1. Ca<sub>3</sub>Pd (Pnma), r²SCAN meta-GGA geometry, axes labelled b, a, c from longest to shortest: r2SCAN + SOC + Boltzmann transport with a constant relaxation time (remark: the same calculation in r2SCAN missed its lab check on Hall coefficients for a constant mean free path; the mean Hall coefficient's sign depends on the scattering that is assumed) ordinary weak-field Hall coefficient at 295 K (negative if electron-like) (field along a) -3.11 ×10⁻¹⁰ m³/C, ordinary weak-field Hall coefficient at 295 K (negative if electron-like) (field along b) -2.56 ×10⁻¹⁰ m³/C, ordinary weak-field Hall coefficient at 295 K (negative if electron-like) (field along c) 3.84 ×10⁻¹⁰ m³/C, ordinary weak-field Hall coefficient at 295 K (negative if electron-like) (averaged over directions) -0.609 ×10⁻¹⁰ m³/C
2. NiSi (nickel monosilicide) (Pmmn), r2SCAN-relaxed structure, a < b < c: HSE06 + Boltzmann transport with a constant mean free path (remark: the same calculation in r2SCAN missed its lab check; the mean Hall coefficient's sign depends on the scattering that is assumed) ordinary weak-field Hall coefficient at 295 K (negative if electron-like) (field along a) -1.52 ×10⁻¹⁰ m³/C, ordinary weak-field Hall coefficient at 295 K (negative if electron-like) (field along b) -3.95 ×10⁻¹⁰ m³/C, ordinary weak-field Hall coefficient at 295 K (negative if electron-like) (field along c) 0.303 ×10⁻¹⁰ m³/C, ordinary weak-field Hall coefficient at 295 K (negative if electron-like) (averaged over directions) -1.72 ×10⁻¹⁰ m³/C